DFT results

Task: estimate the HSE06 result for Ag2BeSiSe4 (I-4).
Answer: calculated bandgap energy 2.44 eV

Q: What does r²SCAN give for Na5TlS4 (P21/m)?
A: The heat of formation is -1.08 eV atom⁻¹.

Q: What does r²SCAN give for ZrH2Po (R3m, rhombohedral)?
A: The m_e* is 0.34 m_0.

Task: estimate the r²SCAN result for Sr3Ga2O6 (I4/mmm, tetragonal).
Answer: electron effective mass in the ab plane 0.32 m_0 and electron effective mass along the c axis 0.89 m_0

Q: What does HSE06 give for C12H17BO4S (P-1, triclinic)?
A: The calculated direct band gap is 4.45 eV and the bandgap calculated with spin–orbit coupling (SOC) is 4.43 eV.

Q: What does r²SCAN give for Mg2AgSn (P21/m, monoclinic)?
A: The electric field gradient (EFG) V_zz at silver nuclei is 4.60 ×10²¹ V/m², the Ag-site field-gradient asymmetry parameter is 0.05, the electric field gradient (EFG) V_zz at tin nuclei is 12.0 ×10²¹ V/m² and the Sn-site field-gradient asymmetry parameter is 0.43.

Q: What does r2SCAN+rVV10 give for Cs4AgAuBr2 (I4/mmm, tetragonal)?
A: The effective mass of holes in the a–b plane is 0.48 m_0 and the m_h* (∥ c) is 2.5 m_0.

Task: estimate the r²SCAN result for Fe6CoGe (R-3m, rhombohedral).
Answer: unscreened Drude plasma frequency ħω_p 5.40 eV, minimum unscreened plasma energy over polarizations 5.13 eV, energy of the lowest-lying plasmon 16.86 eV, negative of the ratio of the real to the imaginary part of the permittivity at 633 nm 0.16, solar energy absorption of an opaque layer 38 % and T_lum (film thickness 10 nm) 24 %